Simulation summary

We ran DFT-r2SCAN on FeAsSe [P2/m] and found that its ΔHf is -0.19 eV per atom.
When PdGa5 [P2_1/m] is calculated with DFT-r2SCAN, the ΔHf is -0.20 eV per atom.
When C3H3N3S3 [P-1] is calculated with r2SCAN+rVV10, the ΔHf is -0.05 eV per atom.
When ScMg8Pt6 [R-3] is calculated with DFT-r2SCAN, the ΔHf is -0.81 eV per atom.
We ran DFT-r2SCAN on Sr2BiHfO6 [P2_1/c] and found that its ΔHf is -2.76 eV per atom.
When NaPbAuS2 [P2/c] is calculated with r2SCAN+rVV10, the ΔHf is -0.68 eV per atom.
We ran r2SCAN+rVV10 on KBaNpS4 [I4mm] and found that its ΔHf is -1.78 eV per atom.
When ZrPt4In [Cmcm] is calculated with DFT-r2SCAN, the ΔHf is -0.90 eV per atom.
When PtGa2Al [Cmcm] is calculated with DFT-r2SCAN, the ΔHf is -0.52 eV per atom.
We ran r2SCAN+rVV10 on Tl2BaTcI8 [P-1] and found that its ΔHf is -0.81 eV per atom.
We ran DFT-r2SCAN on Eu2(CO3)3 [C2] and found that its ΔHf is -2.18 eV per atom.
We ran DFT-r2SCAN on RbSbB2O6 [Pmn2_1] and found that its ΔHf is -2.18 eV per atom.
We ran DFT-r2SCAN on MgCu5Ge2 [P4/mmm] and found that its ΔHf is 0.03 eV per atom.
We ran DFT-r2SCAN on UFeH6 [C2/m] and found that its ΔHf is -0.24 eV per atom.
We ran r2SCAN+U on PbFe3O(PO4)3 [P2_1/m] and found that its ΔHf is -2.16 eV per atom.
We ran DFT-r2SCAN on Sc5As4P [I4/m] and found that its ΔHf is -1.61 eV per atom.